We ran B2GP-PLYP-D3(BJ)//ωB97X-D3(BJ) on the gas-phase dissociative ionization e⁻ + SiEt3Cl → SiEt3⁺ + Cl + 2 e⁻ (remark: not checked against measurements) and found that its thermochemical reaction threshold ΔE(0 K) is 10.98 eV. We ran r2SCAN-D4//ωB97X-D3(BJ) on gas-phase dissociative attachment (e + GeH₃(SiH₃) → SiH₃⁻ + GeH₃) (remark: not checked against measurements) and found that its thermochemical reaction threshold ΔE(0 K) is 1.66 eV.